Computed values

Mo5Si3 in I4/mcm by r2SCAN + defect scattering theory (remark: not checked against measurements) => specific residual resistivity of excess Mo accommodated as Mo_Si antisites on 8h sites (dilute limit) 57.5 uOhm cm